compound	space group	case	theory	remark	result
bilayer of GaSe-type Ga2SeTe (Te-Ga-Ga-Se from the bottom) on SnSe2 sliding from AbC AbbA to AbC BccB stacking	-	sites lettered from the bottom, anions in capitals, strained to a common lattice	r2SCAN+rVV10	not checked against measurements; rough, as the gap is nearly or fully closed	change in the electrostatic potential jump, upper minus lower vacuum 45.7 mV; 2D switchable OOP polarization (half the absolute change in dipole moment per area) 0.202 pC/m; interlayer binding energy (in AbC AbbA stacking) 15.94 meV/Å²; ΔE_s per unit cell, starting from AbC AbbA stacking 18.24 meV per unit cell; activation energy for interlayer sliding per unit area from AbC AbbA stacking 1.409 meV/Å²; activation energy for interlayer sliding from AbC BccB stacking 16.58 meV per unit cell
H loss from SiH3Cl* to give SiH2Cl* and H* on the Si-terminated (10-12) facet of TaSi2 already carrying 15.7 F adatoms per nm²	-	1.53 nm² cell	harmonic transition-state theory on optB88-vdW//rev-vdW-DF2	the same calculation in rev-vdW-DF2 missed its lab check on clean surfaces' barriers; the layer has a lower arrangement that the search missed; the surface itself rearranges; counts from the reactant's rearranged layer; the top may be too high, as its layer is in a higher form than the reactant's; the search may have missed a lower arrangement of the layer; may include a further rebuilding of the surface; the saddle is mainly another motion than the bond's breaking	log10(s_r) at 300 °C, with s_r the reactive sticking coefficient without blocking by the layer -12.8
gaseous WBr2Cl3	-	-	ωB97M-V//ωB97X-D3(BJ)	-	2S + 1 of the lowest-energy spin state 2
beta-gallium(III) oxide	C2/m	P_{O} defect, on the O site with 4 Ga neighbours at a mean 2.01 Å, and after taking an electron on the O site with 3 Ga neighbours at a mean 1.87 Å, net spin 0 μB at charge +7 and 1 μB at charge +6	HISS	it has rearranged away from the named sites; the same atoms are lower as another defect; one charge is never the lowest (negative U); an unsure charge correction; one vibration describes it poorly; such values missed their lab check	S (q = +7, from the q = +6 geometry) 75; effective phonon energy ħΩ in charge state +7, along the +7/+6 configuration coordinate 33 meV; effective phonon energy ħΩ in charge state +6, along the +7/+6 configuration coordinate 29 meV
a-SrTiO3	-	reaction Sr-O + NH3 → Sr-NH2 + H-O of one molecule with one Sr-O bond, at one 2.79 Å bond picked as typical, with the attacked Sr bonded to 8 O, and the leaving O to 3 Ti and 2 Sr at angles of 75°, 83°, 88° and 161° to the bond, before the molecule comes	r2SCAN+rVV10	a learned potential made the glass	QTAIM charge of the attacked Sr center 1.60 e; leaving O Bader charge -1.32 e
IGZO	P2/m	Sn_{In}-O_{i} associate, with its cations ordered, on the In site with 6 O neighbours at a mean 2.19 Å, net spin 1 μB at charge 0 and 0 μB at charge -1	r2SCAN meta-GGA	one charge is never the lowest (negative U); a lower electronic state was found; it has rearranged away from the named sites; the pair isn't bound at some charges; one vibration describes it poorly; such values missed their lab check	S (q = 0, from the q = -1 geometry) 30; effective phonon energy ħΩ in charge state 0, along the 0/-1 configuration coordinate 19 meV; S (q = -1, from the q = 0 geometry) 48; effective phonon energy ħΩ in charge state -1, along the 0/-1 configuration coordinate 33 meV
non-crystalline In–Ga–Zn oxide with [In]:[Ga]:[Zn] = 3:2:1	-	In atom (with a share of the trapped electrons; neighbours O at 2.14, 2.17, 2.21 and 2.37 Å; nearest metal Ga at 2.63 Å; 2.1 Å from the defect) at an O vacancy holding one H (charge -1; as H on metal; the missing O was bonded to 2 In, 1 Ga and 1 Zn; nearest metals Ga at 1.6 Å, In at 2.1 Å, In at 2.2 Å, Zn at 2.9 Å and Zn at 3.0 Å)	r2SCAN ΔSCF	not checked against measurements; a learned potential made the glass; it may ionize in a larger cell; metals trap two of the electrons, and in HSE06 such forms are almost never as stable as charge +1; without the cell's charged background, about 0.2 eV higher per unit of positive charge	indium 3d core-level binding energy minus its mean value in the film without defects -0.60 eV
clean Si(001)-2×1, with its top layer of Sb	-	neutral Bi atom on Si's site, 2.36 nm² cell	r2SCAN+rVV10	-	⟨d(Bi–host)⟩, layer 3, between dimer rows 2.68 Å; mean Bi–host bond distance at a fourth-layer site between the dimer rows 2.67 Å; mean Bi-host bond distance (Bi in the 6th atomic layer) 2.64 Å; mean Bi–host bond length in the ninth atomic layer 2.63 Å
α-In2Se3-like Ga2Te3 homobilayer in AbBcA BaCcB registry (bottom layer tetrahedral side down, top layer tetrahedral side up)	-	sites lettered from the bottom, anions in capitals	HSE06-D3(BJ) on r2SCAN+rVV10 geometries	not checked against measurements; a layer's own planes slip at some shifts, so it may keep its form only by symmetry	electrostatic potential jump from the vacuum below to the vacuum above 63.8 mV
Al3Sc	Pm-3m	free-standing 1.3 nm thick (110) film, 9 atomic layers, both faces Al-terminated, with 4.2 H atoms/nm² adsorbed in an ordered layer on the top face, 300 K, current along [001], by projection on atomic spheres	r2SCAN meta-GGA	-	relative contribution of atomic layer 6 from the top (aluminum and scandium) to the ballistic conductance 19.0 %; fraction of the ballistic conductance carried by layer 7 from the top (Al) 4.6 %; relative contribution of atomic layer 8 from the top (aluminum and scandium) to the ballistic conductance 20.8 %; fraction of the ballistic conductance carried by layer 9 from the top (Al) 8.0 %
sinoite (disilicon dinitride oxide)	-	Cr_{Si} defect, charge -2, spin 2, about C1 symmetry, nucleus: Si with 1 O at 1.58 Å and 3 N at 1.74 to 1.75 Å, 2.98 Å from the atom with the most spin	PBEsol on HSE06 geometries	the isotropic part lacks core polarization	²⁹Si isotropic hf coupling (A_xx + A_yy + A_zz)/3 -5.84 MHz; ²⁹Si anisotropic hyperfine parameter b (with A∥ = a + 2b) -0.48 MHz
interstitial hydrogen in amorphous indium silicon zinc oxide (In:Si:Zn = 3:1:2)	-	145-atom sample no. 5	DD-PBE0 + transition-state theory with r2SCAN prefactors	a learned potential made the glass; the activation energy is too high, to judge by measurements on In-Ga-Zn oxides	log10 of the defect diffusion coefficient in cm²/s for charge state +1 at 100 °C -17.3; log10 of the defect diffusion coefficient in cm²/s for charge state +1 at 200 °C -13.9; log10 of the defect diffusion coefficient in cm²/s for charge state +1 at 300 °C -11.7; log10 of the defect diffusion coefficient in cm²/s for charge state +1 at 400 °C -10.2
aqueous-phase H2O2 oxidation of the SiH(SiH3)2-SiH3 cluster model of Si at its Si-Si bond	-	2 further explicit waters, etchant at 1 mol/L, multistep oxidation	PBE0-D3(BJ)/SMD//B3LYP-D4	this method missed its lab check	overall free-energy barrier ΔG‡ (25 °C, largest climb from the reactants or any earlier minimum) 126.3 kJ/mol; per-bond log10 TST rate (rate in s⁻¹) for 1 M etchant at T = 25 °C -9.3
diamond(100)-(2×1), with one H on each dimer atom	-	etch step (*C)2(*CH)CH + H2O(g) → (*C)2CH(OH) + *CH2 (H2O breaking the C-C dimer bond), 1.01 nm² cell	r2SCAN+rVV10	its k-points omit Γ, so the gap may be too wide	highest occupied level of the slab relative to the vacuum level before reaction -4.66 eV; E_LUMO − E_vac of the slab before reaction -0.30 eV
diffusion of subsurface H toward the stepped Rh(211) surface	-	the most weakly bound atom of an adsorbed layer of 9.9 H atoms/nm² (7 per cell), with the others left on the surface, from its most stable site up to 2.15 Å deep to that on the surface, no tunneling	r2SCAN+rVV10 + harmonic transition-state theory on rescaled rev-vdW-DF2 geometries and vibrations	not checked against measurements; the slab may have a lower magnetic state; the saddle leads to a state with another adatom moved	common logarithm of the first-order rate constant (s⁻¹) at 200 °C 10.5; common logarithm of the first-order rate constant (s⁻¹) at 300 °C 10.9; common logarithm of the first-order rate constant (s⁻¹) at 400 °C 11.2
titanium	P63/mmc	suspended (10-11)-oriented film, 2.9 nm in thickness,, 26 atomic layers, both faces Ti-terminated and cut 0.37 Å above the next layer	PBEsol on rescaled r2SCAN geometries	this method missed its lab check on elements' work functions	workfunction ϕ 4.19 eV